At the r2SCAN level, Mg on Si's site next to O on C's site in 4H-SiC [P63mc] (in its lowest form at each charge) (remark: not checked against measurements) shows a defect relaxation volume for q = 0 of 4.2 Å^3, a formation energy sensitivity to equibiaxial tensile strain in the (001) plane for the defect with charge 0, ∂E_form/∂ε of -133 meV/%, a lowest slope of formation energy vs. tensile strain among defect orientations, uniaxial stress along [100], charge 0 of -55 meV/% and a strain derivative of the defect formation energy for uniaxial stress along [100] (tensile strain positive), charge state 0, maximum over defect orientations of -49 meV/%.